We ran hybrid DFT (HSE06) on YZrSnC [P-6m2] (on the lattice of ScZrSnC) and found that its electronic DOS in a window of about ±0.2 eV centered on the Fermi energy is 0.252 states/eV per atom.
We ran DFT (r2SCAN) on Sc2ZrO [P63/mmc] and found that its electronic DOS in a window of about ±0.2 eV centered on the Fermi energy is 0.784 states/eV per atom.
We ran PBEsol+SOC on Sn2GePb5 [Pm] (+3% biaxial strain in the (001) plane) and found that its electronic DOS in a window of about ±0.2 eV centered on the Fermi energy is 0.186 states/eV per atom.
We ran DFT (PBEsol) on Al3 Co1 Nb3 Si2 [P-62m, hexagonal] and found that its electronic DOS in a window of about ±0.2 eV centered on the Fermi energy is 0.448 states/eV per atom, its VRH shear modulus G is 86.65 GPa, its aggregate Young's modulus Y (VRH) is 223.8 GPa, its stiffness matrix element C11 is 272.6 GPa, its stiffness matrix element C12 is 129.4 GPa and its stiffness matrix element C13 is 139.2 GPa.